First-principles data

crystal & symmetry & case & functional & remark & highest phonon wavenumber at q = 0 (without LO–TO splitting) [cm^-1] \\
\hline
RhCo & P-6m2 & +1% biaxial strain in the (0001) plane & PET-OMat-S (machine-learned potential) & without LO-TO splitting & 254 \\
scheelite-type KTcO$_{4}$ & - & at 9 GPa & DFT (PBE) & without LO-TO splitting & 945 \\
Sr$_{2}$HfZrO$_{6}$ & P4/m & - & DFT (PBEsol) & without LO-TO splitting & 780 \\
In$_{4}$TeSe$_{2}$S & P3m1 & - & MACE-MPA-0+D3(BJ) (machine-learned potential) & without LO-TO splitting & 251 \\